Simulation summary

Al5Se8 in F-43m, (001) surface, 15.6 Å film
functional: HSE06
remark: doubtful: it includes the strain energy of another functional's geometry
surface energy: 0.04 J/m2

ordered Hf2.5Zr0.5N2O3 in Cm
functional: PBEsol
bulk modulus: 189 GPa

YRh4Ge2 in P4_2/mnm, Pt-on-Rh substitution (Pt(Rh)), 1/16 substitution
functional: TM
density of states within about 0.4 eV of the Fermi level: 0.655 states/eV per atom

Ti2C in I41/amd, Ta substituting for Ti, 1 in 16
functional: BEEF-vdW
density of states within about 0.4 eV of the Fermi level: 0.583 states/eV per atom

Na5H4F in C2/m, (110) surface, 9.5 Å film
functional: optB88-vdW
calculated smallest direct gap: 3.011 eV

ordered SnS1.2Se0.8 in C2/m
functional: LDA
remark: doubtful: it includes the strain energy of another functional's geometry
formation energy: -0.41 eV/atom

NbV2W3Mo6 in Cmmm
functional: HSE06
remark: doubtful: it includes the strain energy of another functional's geometry
formation energy: -0.06 eV/atom

CaZn4Si3 in P4/mmm
functional: PET-OMAD-S (machine-learned potential)
elastic constant C44: 42.18 GPa
Poisson's ratio (Hill average): 0.320